* Ca2 Mg1 Rh2 (Immm, No. 71): r2SCAN meta-GGA calculated band gap 0.00 eV
* Y2PdCuAl4 (Amm2): r2SCAN meta-GGA calculated band gap 0.00 eV
* CdHg2Zn2Se5 (Imm2): DFT (PBEsol) bulk modulus 56 GPa
* LaLuCu2O2Se2 (P4mm), -0.8% uniaxial strain along [100]: HSE06 hybrid DFT calculated band gap 2.13 eV
* B2 Rh3 Sc1 (P6/mmm, No. 191): optB88-vdW volume 12.8 Å³/atom
* Nb1 O2 S4 Sn1 Ta1 (Cm, No. 8): DFT (PBEsol) formation energy -1.34 eV/atom
* Ca1 H1 In1 Si1 (P3m1, No. 156): optB88-vdW lowest optical phonon at the zone centre (negative if imaginary) 122.9 cm⁻¹
* Be1 S2 Zn1 (R3m, No. 160), -1.6% biaxial strain in the (0001) plane: HSE06+BSE refractive index at 589 nm with excitons 2.519